- TaCl₂* + NH₃* formation from Ta(NH₃)Cl₂* on the (101̄1) plane of ε-TaN with a terminating N layer: RPBE//rev-vdW-DF2 (remark: the barrier may be too low, as DFT didn't follow the whole path) intrinsic activation energy of the surface step, from the adsorbed reactant 0.48 eV
- CCCO* fragmentation step giving C2* + CO* on an Rh(211) slab: r2SCAN+rVV10//rev-vdW-DF2 (remark: the same calculation in rev-vdW-DF2 missed its lab check; the slab's lower magnetic state isn't used) intrinsic activation energy of the surface step, from the adsorbed reactant 0.49 eV
- surface reaction cyclo[CH₂CH₂CH₂CH₂CHCH](ads) → cyclo[CH₂CH₂CH₂CHCHCH](ads) + H(ads) on Ru(101̄5): r2SCAN+rVV10//rev-vdW-DF2 (remark: the same calculation in rev-vdW-DF2 missed its lab check) intrinsic activation energy of the surface step, from the adsorbed reactant 0.01 eV, ETS relative to the gas-phase reactant -2.18 eV
- AlH(CH₃CH(CH₃)O)* decomposition to AlH* and CH₃CH(CH₃)O* on the aluminum-terminated (110) surface of Al₃Ti: RPBE//rev-vdW-DF2 (remark: the saddle has no imaginary mode on a rigid slab) intrinsic activation energy of the surface step, from the adsorbed reactant 0.64 eV
- the reaction CH3NH2* → CH2NH2* + H* on Al-terminated θ-CuAl2(001): rev-vdW-DF2 (remark: this method missed its lab check) intrinsic activation energy of the surface step, from the adsorbed reactant 1.56 eV, ETS relative to the gas-phase reactant 0.44 eV
- loss of one Cl atom from adsorbed IrCl(CO) to the Ir(111) surface, leaving Ir(CO)* and Cl*: optB88-vdW//rev-vdW-DF2 (remark: the same calculation in rev-vdW-DF2 missed its lab check) intrinsic activation energy of the surface step, from the adsorbed reactant 0.68 eV
- Al(CH₃CH(CH₂)CH₃)3Cl* → Al(CH₃CH(CH₂)CH₃)3* + Cl* on the Al/Co-terminated CoAl(110) surface: r2SCAN+rVV10//rev-vdW-DF2 (remark: the same calculation in rev-vdW-DF2 missed its lab check; the program warned about an electronic state; the barrier may be too low, as DFT didn't follow the whole path; the slab's lower magnetic state isn't used) intrinsic activation energy of the surface step, from the adsorbed reactant 0.24 eV
- dissociation of SiI₃OC(CH₃)(CHC(CH₃)(O))* into acac* and SiI₃* on Ru/Si-terminated RuSi(110) (CsCl structure), acac: acetylacetonate: optB88-vdW//rev-vdW-DF2 (remark: the same calculation in rev-vdW-DF2 missed its lab check; a lower, chelated state may have been missed; it probably has a faster way to split; only an estimate, as no saddle converged) intrinsic activation energy of the surface step, from the adsorbed reactant 0.68 eV
- SiI₃* → SiI₂* + I* on the Si-terminated tetragonal MoSi₂(112) surface: r2SCAN+rVV10//rev-vdW-DF2 (remark: the same calculation in rev-vdW-DF2 missed its lab check) intrinsic activation energy of the surface step, from the adsorbed reactant 0.47 eV
- dissociation of adsorbed PF into adsorbed F and P on Co/Si-terminated CoSi(100): rev-vdW-DF2 (remark: this method missed its lab check) intrinsic activation energy of the surface step, from the adsorbed reactant 0.22 eV
- the reaction Ti(NH2)Br2* → TiBr2* + NH2* on N/Ti-terminated TiN(100): optB88-vdW//rev-vdW-DF2 (remark: the same calculation in rev-vdW-DF2 missed its lab check) intrinsic activation energy of the surface step, from the adsorbed reactant 1.33 eV
- CH₃OH(ads) → CH₂OH(ads) + H(ads) on Mo(110) at a Br precoverage of 6.2 nm⁻², surface cell area 1.12 nm²: rev-vdW-DF2 (remark: this method missed its lab check on clean surfaces' barriers) intrinsic activation energy of the surface step, from the adsorbed reactant 1.02 eV, Ea,rev (from separately adsorbed products) 1.02 eV, transition-state destabilization relative to the clean surface, both energies referenced to the gas (positive = less stable) 0.35 eV
- Al(C₂H₅)I₂* → AlI₂* + C₂H₅* step on the Al-terminated (110) facet of γ-TiAl: rev-vdW-DF2 (remark: this method missed its lab check; the saddle has no imaginary mode on a rigid slab) intrinsic activation energy of the surface step, from the adsorbed reactant 0.24 eV, ETS relative to the gas-phase reactant -1.73 eV
- the reaction MoO(NH3)* → MoO(NH2)* + H* on Mo/N-terminated β-Mo2N(001): r2SCAN+rVV10//rev-vdW-DF2 (remark: the same calculation in rev-vdW-DF2 missed its lab check) intrinsic activation energy of the surface step, from the adsorbed reactant 0.44 eV
- the reaction Si3H8* → SiH3SiH2* + SiH3* on Si-terminated ZrSi2(021) (axes c < a < b): r2SCAN+rVV10//rev-vdW-DF2 (remark: the same calculation in rev-vdW-DF2 missed its lab check; a pose with a barely broken bond is lower; the saddle is mainly another motion than the bond's breaking) intrinsic activation energy of the surface step, from the adsorbed reactant 0.07 eV
- *AlH₂Cl → *AlHCl + *H on Al₃Ta(110) (Al-terminated): RPBE//rev-vdW-DF2 (remark: the top lies below the separated reactants or products) intrinsic activation energy of the surface step, from the adsorbed reactant 0.60 eV, ETS relative to the gas-phase reactant -1.03 eV